Calculated properties

LAK on r2SCAN geometries run on amorphous InGaZnO4 of low density (4.75 g/cm³), In atom (bonded to 5 O; 3.50 Å from the defect) at interstitial H (charge -1; as a hydroxyl; nearest metals Zn at 2.5 Å, In at 2.6 Å, Zn at 2.6 Å, In at 3.0 Å and Zn at 3.0 Å) (remark: such values missed their lab check, which had only other elements; a learned potential made the glass; it may ionize in a larger cell; metals trap two of the electrons, and in HSE06 such forms are almost never as stable as charge +1) finished: C_Q(¹¹⁵In) = -77 MHz